Computed values

## 6-atom Au cluster on hydroxylated monoclinic HfO2(-111), with 2.3 terminal OH and 2.3 bridging OH per nm²
r2SCAN+rVV10 results
remark: this method missed its lab check; reactions weren't searched for, so a lower one may exist
energy of the surface-bond-breaking configuration relative to the lowest-energy intact configuration: -0.65 eV

## a 6-atom Nb cluster on bare β-Mo2N(001)
DFT-PBEsol results
remark: the same calculation in r2SCAN+rVV10 missed its lab check; reactions weren't searched for, so a lower one may exist
energy of the surface-bond-breaking configuration relative to the lowest-energy intact configuration: -0.42 eV

## Mo6 on θ-TaN(0001) terminated by a full NH layer in place of the next N
DFT-PBEsol results
remark: an idealized termination; the same calculation in r2SCAN+rVV10 missed its lab check; reactions weren't searched for, so a lower one may exist
energy of the surface-bond-breaking configuration relative to the lowest-energy intact configuration: -5.75 eV

## a 3-atom Mo cluster on monolayer MoTe2
r2SCAN+rVV10 results
remark: this method missed its lab check; reactions weren't searched for, so a lower one may exist
energy of the surface-bond-breaking configuration relative to the lowest-energy intact configuration: -7.99 eV

## tin cluster of 5 atoms on Ru(0001) precovered with a complete H layer in fcc threefold hollows
r2SCAN+rVV10 results
remark: this method missed its lab check; reactions weren't searched for, so a lower one may exist
energy of the surface-bond-breaking configuration relative to the lowest-energy intact configuration: 0.61 eV

## cluster of 2 Co atoms on adsorbate-free Si(100) in the p(2×2) buckled-dimer reconstruction
r2SCAN+rVV10 results
remark: this method missed its lab check; reactions weren't searched for, so a lower one may exist
energy of the surface-bond-breaking configuration relative to the lowest-energy intact configuration: -1.98 eV

## Ta_4 on a bare (110)-oriented rutile TiO2 substrate
r2SCAN+rVV10 results
remark: depends on the slab's thickness; this method missed its lab check; reactions weren't searched for, so a lower one may exist
energy of the surface-bond-breaking configuration relative to the lowest-energy intact configuration: -1.14 eV